{"formula": "FeB-type HfSi", "xc": "r2SCAN", "remark": "without LO-TO splitting", "highest zone-center phonon frequency [cm-1]": 409}
{"formula": "Heusler MnCo2Sn", "case": "(001) biaxial strain, ε_∥ = +3%, ε_⊥ = 0", "xc": "r2SCAN", "lowest optical phonon at the zone centre (negative if imaginary) [cm⁻¹]": 181.0}
{"formula": "BaTl2S2Se2", "sg": "Cccm", "xc": "AM05", "theoretical band gap [eV]": 1.20}
{"formula": "MgZn2S3", "sg": "I-4m2, #119", "xc": "HSE06", "theoretical smallest direct gap [eV]": 3.677}